formula & space group & case & method & remark & result \\
\hline
free-standing (111) slab of polar orthorhombic (Pca21) HfO$_{2}$ with 6 cation layers & - & P along c, +P face capped with 1 OH⁻ and −P face with 1 H⁺, 2 Gd substituting Hf plus 1 O vacancy per 45 Å² cell, dopants in the top cation layer of the −P face & PBEsol on r2SCAN+rVV10 geometries & not checked against measurements; includes a lasting rearrangement of the host; sensitive to the arrangement of H & change on doping in the vacuum-level step (polarization's positive face minus polarization's negative face) 0.95 eV \\
Mg diffusion along the coincidence interface of Rh(111) with Al-terminated α-Al2O3(0001) & - & matched at 3:1 surface cells, rotated by 30°, Al2O3 strained by -2.2% and -2.2% & DFT (PBEsol) & the same calculation in r2SCAN missed its lab check; an idealized interface; the cell's two interfaces act on each other across the thin layer & energy of the substitutional Mg above the most stable state of Mg there 0.00 eV; energy of the pair of substitutional Mg and a vacancy on Rh sites above the most stable state of Mg there 0.02 eV; energy of the Mg interstitial or interstitialcy above the most stable state of Mg there 1.20 eV \\
amorphous ternary oxide containing gallium and zinc in a mole ratio of 5 to 1 & - & O atom (bonded to 3 Ga and 1 Zn at 1.86 to 2.43 Å), quenched structure 5, no defects & HSE06 on r2SCAN geometries & such values missed their lab check; a learned potential made the glass & quadrupole coupling C_Q of ¹⁷O 2.25 MHz \\
carbon (C) & Fd$\bar{3}$m, cubic & Ge substituting for C at the 90° Shockley partial, Burgers vector 1/6⟨112⟩, line along ⟨110⟩, glide plane (111), core structure: glide set, with the double-period reconstruction, one defect per 10.1 Å of line & r2SCAN meta-GGA & this method missed its lab check in Si & binding energy to the dislocation (positive if they attract, charge 0) 3.18 eV \\